We ran r²SCAN on a free-standing (001) slab, 1.19 nm thick, of PtSi (space group No. 62) (16 atomic layers, both faces Si-terminated and cut 0.66 Å above the next Pt layer, 300 K, current along [010], by projection on atomic spheres) and found that its G_layer/G_total (ballistic, layer 1 from the top, Si) is 6.3 %, its G_layer/G_total (ballistic, layer 2 from the top, Pt) is 11.3 %, its G_layer/G_total (ballistic, layer 3 from the top, Pt) is 9.3 %, its G_layer/G_total (ballistic, layer 4 from the top, Si) is 2.8 %, its G_layer/G_total (ballistic, layer 5 from the top, Si) is 2.1 % and its G_layer/G_total (ballistic, layer 6 from the top, Pt) is 8.3 %.

When a free-standing (100) slab, 3 nm thick, of AlNi (space group No. 221) (21 atomic layers, both faces Al-terminated, 300 K, current along [010], by projection on atomic spheres) is calculated with r²SCAN, the G_layer/G_total (ballistic, layer 7 from the top, Al) is 0.9 %, the G_layer/G_total (ballistic, layer 8 from the top, Ni) is 9.8 %, the G_layer/G_total (ballistic, layer 9 from the top, Al) is 0.9 %, the G_layer/G_total (ballistic, layer 10 from the top, Ni) is 9.3 % and the G_layer/G_total (ballistic, layer 11 from the top, Al) is 0.9 %.